Calculated properties

With r2SCAN+rVV10, we obtain for ordered K0.5Na0.5InBr3 (#146) a cell volume per atom of 33.5 Å^3/atom. With r2SCAN meta-GGA, we obtain for IrSe2 (Pnma) a bulk elastic modulus of 117 GPa. Calculations on Y2Mg3Al2 (#65) with r2SCAN meta-GGA yield a calculated electronic band gap of 0.00 eV. Calculations on Rb2AgNp3S8 (P1) with r2SCAN+rVV10 yield an electron effective mass mn* (density of states) of 5.6 m_e, a conduction band effective density of states Nc at 300 K of 3.3e+20 per cm³, an energy separation to the next conduction band of the same spin of 0.07 eV, an E_CBM(opposite spin) − E_CBM of 1.03 eV, an effective mass (holes) of 1.7 m_e and a hole DOS effective mass of 2.0 m_e. Calculations on SrAu2Zn9 (#141) with r2SCAN meta-GGA yield a real relative permittivity (n² − k²) at 633 nm of -13 and an imaginary permittivity ε″ at 633 nm of 27. Calculations on K3La2HoTe6 (#12) with r2SCAN+rVV10 yield an effective electron mass at 2° to the ab-plane normal of 0.70 m_e and an effective mass of electrons in the plane perpendicular to that direction of 0.52 m_e. With r2SCAN meta-GGA, we obtain for SrPdAl6 (#123) (remark: metallic, and in good metals electrons carry most of the heat) a ratio of bulk modulus to shear modulus of 1.69, a longitudinal elastic wave velocity (vl) of 6.14 km s⁻¹, a shear wave velocity of 3.53 km s⁻¹, a vm of 3.92 km s⁻¹, a θD of 430 K and a κph,min of 1.0 W/(m·K). With r2SCAN+U, we obtain for YCrO4 (#98) a net magnetic moment μ of 0.17 μB/atom. Calculations on Sr4Ir (Fdd2) with r2SCAN meta-GGA yield a N(EF) with SOC of 0.65 per eV per atom. Calculations on LiBa2PuO6 (#225) with HSE06 hybrid DFT yield a calculated electronic band gap of 3.30 eV. With r2SCAN meta-GGA, we obtain for Zr3C2Sb (#194) a N(EF) with SOC of 0.37 per eV per atom. With r2SCAN meta-GGA, we obtain for Na2PbF4 (#227) a valence-band separation Ev1 − Ev2 of 0.00 eV.